We ran ωB97M-V//r²SCAN+rVV10 with a CCSD(T) cluster correction on the etch step (*O)SiF3 + HF(g) → *OH + SiF4(g) (HF breaking the last Si-O back bond; once the site has reacted with 1 HF) on α-quartz SiO2(0001) with 9.7 geminal silanols per nm² (1.44 nm² cell) (remark: r2SCAN+rVV10 missed its lab check on barriers; a higher saddle may lie on the way) and found that its activation energy from the adsorbed state is 1.64 eV, its transition-state energy relative to the separated reactants is 1.20 eV and its backward barrier from the adsorbed product state is 1.74 eV. When the etch step (*Si)2(*SiCl)SiCl + HF(g) → (*Si)2(*SiCl)SiF + HCl(g) (HF replacing Cl) on Si(100)-(2×1), with one Cl on each dimer atom (1.18 nm² cell) is calculated with HSE06-D3(BJ)//r²SCAN+rVV10 with a ωB97M-V cluster correction (remark: r2SCAN+rVV10 missed its lab check on barriers), the activation energy from the adsorbed state is 1.23 eV, the transition-state energy relative to the separated reactants is 1.11 eV and the backward barrier from the surface-bound products is 1.39 eV.